Simulation summary

At the rev-vdW-DF2 level, ordered GeS₀.₂₅Se₀.₇₅ [Pmm2, no. 25] (pressure: 3 GPa) shows a longest distance from Ge to its first shell of neighbours of 2.784 Å and a change in volume of -6.974 %.
At the PBE+D3(BJ) level, CaHgI3 [R3c] shows a density of states within about 0.2 eV of the Fermi level of 0.466 states/eV per atom.